Computed values

Crystal & Symmetry & Method & α²F-weighted log-average phonon energy from r2SCAN [meV] & r2SCAN London penetration depth λ$_{L}$ in the clean limit [nm] & ξ$_{0}$ (clean limit, r2SCAN) [nm] & λ$_{ep}$⟨(ħω)²⟩ with the r²SCAN functional [meV²] \\
\hline
ScGeH & Cmcm & r²SCAN & 25.2 & 65 & 1105 & 938 \\